Simulation summary

At the DFT-r2SCAN level, an O atom (bonded to 1 In and 2 Ga; 3.51 Å from the defect) at interstitial H (charge -1; as a hydroxyl; nearest metals Ga at 2.6 Å, Zn at 2.6 Å, Zn at 2.7 Å, In at 3.0 Å and Ga at 3.2 Å) in amorphous-phase InGaZnO4 (remark: such values missed their lab check; a learned potential made the glass; it may ionize in a larger cell; metals trap two of the electrons, and in HSE06 such forms are almost never as stable as charge +1; includes a lasting rearrangement of the glass) shows a nuclear quadrupole coupling constant C_Q of ¹⁷O of 5.05 MHz and an asymmetry η_Q of the quadrupole coupling tensor of 0.72.